HSE06 predicts that CdAl4Sb4O (R3m, #160) has a formation energy of -0.5 eV per atom.